Simulation summary

r2SCAN+rVV10 gives Eu3Bi4S9 in Pnma, orthorhombic a volume of 25.1 Å³ per atom. r²SCAN gives Sr2Ni3RhSb4 in P-4m2, tetragonal an energy of formation of -0.61 eV per atom. r2SCAN+rVV10 gives HfBr2Cl6 in C2/c a hole mass (along c) of 2.0 m_e, a hole mass (normal to the bc plane) of 10 m_e and a hole mass (along b) of 31 m_e. r2SCAN+U gives BaInCr2O8 in P-3, trigonal a theoretical band gap of 0.00 eV. r²SCAN predicts that BaZn2Ga2 in P4/nmm, tetragonal has an absorption of a small sphere in water (400 to 700 nm) of 16 μm²/μm³ and an absorption of a small sphere in water (700 to 1350 nm) of 6.4 μm²/μm³. r2SCAN+rVV10 gives HfTe6Cl6 in Pbcm, orthorhombic a hole mass (along c) of 0.88 m_e, a hole mass (along a) of 4.6 m_e and a hole mass (along b) of 21 m_e. r²SCAN predicts that Y3Sc3In2 in Pmmm, orthorhombic has an energy of formation of -0.33 eV per atom. HSE gives Tl2Pd2O7 in Fd-3m a theoretical band gap of 2.55 eV. r2SCAN with spin–orbit coupling gives AgSbOSe in P4/nmm, tetragonal a valence spin splitting of 0.00 meV, a valence spin splitting coefficient α of 0.00 eV Å, a conduction spin splitting of 0.00 meV and a conduction spin splitting coefficient α of 0.00 eV Å. r²SCAN gives LaMg3Zn in P2_1/m, monoclinic an energy of formation of -0.14 eV per atom. r²SCAN gives ThPdIn in P-62m a states at the Fermi level per eV per atom of its element (Th 6d) of 0.68, a states at the Fermi level per eV per atom of its element (Th 5f) of 0.16, a states at the Fermi level per eV per atom of its element (Pd 4d) of 0.10, a states at the Fermi level per eV per atom of its element (In 5s) of 0.019 and a states at the Fermi level per eV per atom of its element (In 5p) of 0.30. HSE gives C5H12O4 in I-4 a theoretical least direct gap of 7.00 eV and a theoretical band gap with spin-orbit coupling of 6.93 eV. r2SCAN+rVV10 shifted to the HSE06 gap gives Cs2CdTe2 in Ibam an onset of direct absorption at 1 per μm of 2.91 eV, a theoretical onset above band gap of 0.07 eV, an onset of direct absorption at 10 per μm of 3.35 eV, a direct absorption at 589 nm of 0.00 per μm and an efficiency of an ideal solar cell 0.5 μm thick by direct absorption of 5.5 %. r²SCAN gives Li4GeRuO6 in C2, monoclinic an energy above hull of 12 meV/atom, a cohesive energy of 4.71 eV/atom and a density of 4.67 g/cm³. r2SCAN with spin–orbit coupling predicts that SrSnBr4 in C2/m, monoclinic has a valence spin splitting of 0.00 meV, a valence spin splitting coefficient α of 0.00 eV Å, a conduction spin splitting of 0.00 meV and a conduction spin splitting coefficient α of 0.00 eV Å. r²SCAN gives Mg5Pd2ZnIn2 in P4/mbm, tetragonal an absorption of a small sphere in water (400 to 700 nm) of 12 μm²/μm³ and an absorption of a small sphere in water (700 to 1350 nm) of 2.0 μm²/μm³.